{"compound": "orthorhombic iron boride FeB", "space_group": "#62", "system": "constrained to the VB lattice", "method": "r2SCAN meta-GGA", "minimum optical phonon frequency ω_min at the Γ point (imaginary modes negative) [cm-1]": 149.9}
{"compound": "AgPdCuSn", "space_group": "I-4m2", "method": "DFT (PBEsol)", "cell volume per atom [A^3/atom]": 15.8}
{"compound": "orthorhombic tantalum germanide TaGe2", "space_group": "#70", "method": "AM05", "remark": "doubtful: it includes the strain energy of another functional's geometry", "E_form [eV atom⁻¹]": -0.27}
{"compound": "CuAl3As2S2", "space_group": "P-4m2", "method": "DFT (PBEsol)", "remark": "doubtful", "static relative permittivity": 10.5}